First-principles data

We ran hybrid DFT (HSE06) on an O vacancy with added 2 F near the interface of amorphous HfO2 on amorphous In2O3 (2.0 Å into the amorphous HfO2 from interface 1) (remark: one site in one model; shallow levels aren't counted) and found that its equilibrium trap charge state with E_F at E_v of a-In2O3 is 1 e and its defect charge state with the Fermi level at the conduction band edge of amorphous In2O3 is 0.00 e.